First-principles data

formula, symmetry, functional, result
monoclinic Li5SnAs3, C2/c, r²SCAN, volume per atom 19.5 Å³/atom
orthorhombic La12Pd5In, Immm, r²SCAN, n(In 5s) per atom summed over filled states 1.2; occupied In 5s band centre relative to EF -5.36 eV; n(In 5p) per atom summed over filled states 2.3; occupied In 5p band centre relative to EF -1.28 eV